At the PBEsol on HSE06 geometries level, Ni_Ti in anatase TiO2 (Q = +1, S = 1/2, point group ~Cs) (remark: a lower, rearranged state exists) shows a summed spin population Σρ(Ni) of 0.08 electrons, a summed spin population Σρ(O) of 0.95 electrons and a summed spin population Σρ(Ti) of -0.03 electrons.
At the r²SCAN on HSE06 geometries level, Ni on Y's site in cubic Y2O3 (space group Ia-3) (charge -2, spin 1/2, on the Y site with 6 O at a mean 2.28 Å, about C1 symmetry) shows a summed spin population Σρ(Ni) of 1.01 electrons, a summed spin population Σρ(O) of 0.03 electrons and a summed spin population Σρ(Y) of -0.04 electrons.